First-principles data

Q: What does r2SCAN give for dilute-limit Mg incorporation in kagome Fe₃Sn₂ (remark: it replaces Sn)?
A: The solution energy at the solubility limit is 0.53 eV, the volume change is -3.2 Å³ per solute atom and the solute magnetic moment is -0.1 μB.

Q: What does r2SCAN give for dilute-limit Cu incorporation in TmMn₁₂ (I4̄m2) (remark: it replaces Mn)?
A: The solution energy at the solubility limit is 0.14 eV and the volume change is -3.2 Å³ per solute atom.

Q: What does r2SCAN give for dilute-limit S incorporation in ordered TiGe₀.₅Si₁.₅ (C222₁) (remark: it replaces Ge)?
A: The solution energy at the solubility limit is 1.26 eV and the volume change is -3.0 Å³ per solute atom.

Task: estimate the r2SCAN result for dilute-limit Pt incorporation in 4H-barium ruthenate (P6₃/mmc) (remark: it replaces Ru).
Answer: solution energy at the solubility limit 0.61 eV and volume change 3.0 Å³ per solute atom

Q: What does r2SCAN give for dilute-limit Ti incorporation in inverse Heusler Fe₂CoGe (remark: it replaces Fe)?
A: The solution energy at the solubility limit is 0.62 eV, the volume change is 1.4 Å³ per solute atom and the solute magnetic moment is -0.5 μB.

Task: estimate the r2SCAN result for a dilute Mg solute on Ta's site in θ-TaN (P-6m2).
Answer: solution energy at the solubility limit 2.93 eV and volume change -0.6 Å³ per solute atom

Q: What does r2SCAN give for a dilute Cu solute in Ti3O (P-31c) (remark: it replaces Ti)?
A: The solution energy at the solubility limit is 1.75 eV and the volume change is -1.3 Å³ per solute atom.

Q: What does r2SCAN give for dilute-limit Sb incorporation in antiperovskite Sc₃SnC (remark: it replaces Sn)?
A: The solution energy at the solubility limit is -0.05 eV, the volume change is -0.8 Å³ per solute atom and the strongest impurity–vacancy binding energy (vacancy on a neighbouring site) is 0.23 eV.

Task: estimate the r2SCAN result for dilute-limit Fe incorporation in L10 platinum manganese (remark: it replaces Mn).
Answer: solution energy at the solubility limit 0.38 eV, volume change -0.5 Å³ per solute atom and solute magnetic moment 3.4 μB

Task: estimate the r2SCAN result for dilute-limit Cu incorporation in Ni₂Ta₉S₆ (P6̄2m) (remark: it replaces Ni).
Answer: solution energy at the solubility limit 0.18 eV and volume change 0.5 Å³ per solute atom

Task: estimate the r2SCAN result for dilute-limit Si incorporation in SrNiSn₃ (I4mm) (remark: it replaces Sn).
Answer: solution energy at the solubility limit 1.01 eV and volume change -12.6 Å³ per solute atom

Q: What does r2SCAN give for a dilute P solute in Mg2Cu3Si (P63/mmc) (remark: it replaces Si)?
A: The solution energy at the solubility limit is 0.65 eV and the volume change is -1.0 Å³ per solute atom.

Q: What does r2SCAN give for dilute-limit Ir incorporation in ε-Cu₃Sn (Pmmn) (remark: it replaces Cu)?
A: The solution energy at the solubility limit is 0.79 eV and the volume change is 2.5 Å³ per solute atom.

Q: What does r2SCAN give for dilute-limit Sr incorporation in TaAs (tantalum arsenide) (I4₁md) (remark: it replaces Ta)?
A: The solution energy at the solubility limit is 4.03 eV and the volume change is 17.3 Å³ per solute atom.

Task: estimate the r2SCAN result for dilute-limit Si incorporation in Ru₃IrO₈ (Immm) (remark: it replaces Ir).
Answer: solution energy at the solubility limit 1.35 eV and volume change -8.0 Å³ per solute atom

Q: What does r2SCAN give for dilute-limit Pt incorporation in orthorhombic nickel germanide (remark: it replaces Ni)?
A: The solution energy at the solubility limit is 0.12 eV and the volume change is 6.5 Å³ per solute atom.

Q: What does r2SCAN give for a dilute Au solute in TiAl3 (I4/mmm) (remark: it replaces Al)?
A: The solution energy at the solubility limit is 0.16 eV and the volume change is 1.9 Å³ per solute atom.

Q: What does r2SCAN give for dilute-limit La incorporation in tetragonal perovskite SRO (I4/mcm) (remark: it replaces Sr)?
A: The solution energy at the solubility limit is 0.13 eV and the volume change is 1.8 Å³ per solute atom.

Task: estimate the r2SCAN result for dilute-limit Cu incorporation in V₅Se₄ (C2/m) (remark: it replaces V).
Answer: solution energy at the solubility limit 1.08 eV and volume change -0.7 Å³ per solute atom

Task: estimate the r2SCAN result for dilute-limit Ga incorporation in ZrPdCuSi₂ (I4̄m2) (remark: it replaces Si).
Answer: solution energy at the solubility limit 0.34 eV and volume change 2.7 Å³ per solute atom

Task: estimate the r2SCAN result for dilute-limit Si incorporation in hafnium indium carbide MAX phase (P6₃/mmc) (remark: it replaces In).
Answer: solution energy at the solubility limit 1.17 eV and volume change -6.0 Å³ per solute atom

Task: estimate the r2SCAN result for a dilute Si solute in La9Ru4In5 (I4/mmm) (remark: it replaces In).
Answer: solution energy at the solubility limit 0.85 eV and volume change -8.4 Å³ per solute atom

Task: estimate the r2SCAN result for a dilute P solute in Cu2Sb-type MnAlGe (P4/nmm) (remark: it replaces Ge).
Answer: solution energy at the solubility limit 0.74 eV and volume change -2.4 Å³ per solute atom

Q: What does r2SCAN give for dilute-limit As incorporation in B2 CoGa (remark: it replaces Ga)?
A: The solution energy at the solubility limit is 0.98 eV and the volume change is 1.8 Å³ per solute atom.